At the DFT-r2SCAN level, GaNa2 in I4/mcm, no. 140 shows a volume per atom of 27.0 Å^3/atom.
At the DFT-HSE06 level, BiVS2Se2 in P3m1 shows a calculated Eg of 0.00 eV.